DFT results

compound & symmetry & system & theory & remark & result \\
\hline
orthorhombic ordered GaP0.5As0.25Sb0.25 & Pmm2, no. 25 & (100) plane strained biaxially by +2% & GFN1-xTB (tight binding) & - & strain energy per atom 7.550 meV per atom; ⟨σ_∥⟩ (tension positive) 2.434 GPa \\
Cd2Zn3Se4Te & Imm2 & -1.5% biaxial strain in the (001) plane & DFT-PBE & - & distance from cadmium to the furthest atom in its first coordination sphere 2.808 Å; lattice strain Δd/d_0 of the (001) planes 1.796 % \\
monoclinic Co7AuIn4 & P2/m, no. 10 & - & r2SCAN+rVV10 & - & magnetization M 0.84 Bohr magnetons per atom \\
hexagonal ordered InTe0.5Se0.5 & P6_3mc, no. 186 & - & DFT (LDA) & - & formation energy per atom -0.36 eV per atom \\
trigonal WReSe2Te2 & P3m1, no. 156 & - & PBE+rVV10L & - & atomic volume 22.8 Å3/atom \\
rhombohedral CaSnF6 & R-3, no. 148 & - & DFT-PBE & - & atomic volume 18.5 Å3/atom \\
trigonal Zr3Mo2AlN6 & P3m1, no. 156 & +3% [0001] uniaxial strain, lateral dimensions fixed & DFT-PBEsol & - & DOS within ~0.4 eV of E_F 0.351 states/eV per atom; strain energy per atom 18.95 meV per atom; uniaxial normal stress (compression negative) 18.46 GPa \\
FeN & Fm-3m & - & DFT-PBE & not the ground state; doubtful & highest spin moment of any atom 1.988 μ_B; VRH Poisson's ratio 0.160; polycrystalline longitudinal elastic wave velocity v_l 5.015 km/s; speed of sound (shear waves, polycrystal) 3.190 km/s; Θ_D (elastic) 516.7 K \\
tetragonal ordered In0.5Ga0.5Se & P4/mmm, no. 123 & (001) plane strained biaxially by +1.5% & SCAN & - & atomic volume 23.1 Å3/atom \\
trigonal Pb2FeSe2Te & P3m1, no. 156 & - & DFT-PBEsol & - & atomic volume 25.4 Å3/atom \\
tetragonal ordered Hf0.5Zr0.5O2 & P-4m2, no. 115 & +2.4% [001] uniaxial strain, lateral dimensions fixed & DFT-PBEsol & - & softest optical mode frequency at q = 0 (negative if unstable) 72.31 cm⁻¹; ε_∞ (isotropic average) 5.311 \\
monoclinic ordered Sn0.25Si0.75O2 & C2/m, no. 12 & (010) plane strained biaxially by +1% & rigid-ion Morse (force field) & - & strain energy per atom 2.471 meV per atom; ⟨σ_∥⟩ (tension positive) 4.233 GPa \\
orthorhombic ordered PbS0.25Se0.25Te0.5 & Pmm2, no. 25 & (010) plane strained biaxially by -0.8% & DFT-PBE & doubtful & hole effective mass (harmonic mean over directions) 0.119 mₑ \\
Ga3Al2P4As & R3m & - & r2SCAN+SOC & doubtful: it includes the strain energy of another functional's geometry & formation energy per atom -0.59 eV per atom \\
orthorhombic HfTaWN3 & Imm2, no. 44 & - & DFT-PBEsol & - & density ρ 15.20 g/cm^3; ⟨d_NN⟩ 2.155 Å; unit-cell edge length a 3.066 Å; b lattice parameter 4.379 Å; lattice constant c 9.527 Å; average nearest-neighbor distance at the 6-coordinate W site 2.224 Å \\
orthorhombic Nb2Al2CN3 & Cmmm, no. 65 & - & PET-MAD-S 1.6 (machine-learned potential) & - & formation energy per atom -0.87 eV per atom \\
ZrSnS4 & - & two-dimensional crystal & DFT-PBE & - & electron affinity χ 6.29 eV \\
SnSi2O6 & C2 & -2% uniaxial strain along [001] & rev-vdW-DF2 & - & calculated smallest direct gap 3.456 eV \\
tetragonal Ba3HfTi2O9 & P4/mmm, no. 123 & at p = 15 GPa & DFT-r2SCAN & - & atomic volume 12.4 Å3/atom \\
GeCrTe3 & - & two-dimensional crystal, biaxial strain ε_∥ = +1.6% & rSCAN & - & ionization energy 5.32 eV \\
Co2MoVP4 & P-6m2 & +3% uniaxial strain along [0001] & DFT (LDA) & - & unit-cell edge length a 3.202 Å; lattice constant c 11.24 Å; density ρ 6.466 g/cm^3; ⟨d_NN⟩ 2.274 Å; minimum first-shell coordination distance d_min of Mo 2.452 Å; distance from molybdenum to the furthest atom in its first coordination sphere 2.817 Å \\
trigonal Ga2AlN3 & P-3m1, no. 164 & at p = 8 GPa & DFT-PBEsol & doubtful & hole effective mass (harmonic mean over directions) 0.744 mₑ \\
monoclinic Ti4Pt3NiSi8 & Pm, no. 6 & - & DFT-PBE & - & formation energy per atom -0.49 eV per atom \\
monoclinic ordered Sc0.75Ga0.25N & C2/m, no. 12 & - & DFT-HSE06 & - & calculated smallest direct gap 1.589 eV \\
orthorhombic lead scandium niobate & Amm2, no. 38 & - & LDA+U & doubtful & electron effective mass 1.04 mₑ \\
LiZrS2 & R3m & - & DFT (LDA) & - & DOS within ~0.2 eV of E_F 0.358 states/eV per atom; average Fermi velocity 5.469 10⁵ m/s \\
monoclinic ordered Cd0.75Zn0.25S & Pm, no. 6 & with the lattice vectors of Cd3ZnSe4 & GLLB-SC & - & hole effective mass (harmonic mean over directions) 0.471 mₑ \\
orthorhombic NaFeZr2O6 & Amm2, no. 38 & - & PET-OMat-S (machine-learned potential) & not the ground state & atomic volume 14.4 Å3/atom \\
tetragonal Ta3V3N4 & P4mm, no. 99 & - & DFT-PBE & - & atomic volume 11.1 Å3/atom \\
rhombohedral RhCo3 & R-3m, no. 166 & - & DFT-r2SCAN & - & DOS within ~0.2 eV of E_F 0.945 states/eV per atom; average Fermi velocity 3.668 10⁵ m/s; spin polarization near E_F -67.57 %; highest spin moment of any atom 2.013 μ_B \\
rhombohedral InCu3O2 & R-3m, no. 166 & (0001) plane strained biaxially by +1.2% & CHGNet 0.3.0 (machine-learned potential) & - & softest optical mode frequency at q = 0 (negative if unstable) 57.67 cm⁻¹ \\
tetragonal ordered ZnS0.5Se0.5 & P-4m2, no. 115 & - & PET-MAD-S 1.6 (machine-learned potential) & - & atomic volume 21.1 Å3/atom \\